First-principles data

InGaZnO4 in a low-density amorphous state at 5.24 g/cm³, O atom (bonded to 3 In at 2.05 to 2.12 Å), sample 5, generated by quenching, no defect introduced by r2SCAN with semicore states (remark: such values missed their lab check; a learned potential made the glass) -> ¹⁷O quadrupole coupling C_Q (eQV_zz/h) 2.70 MHz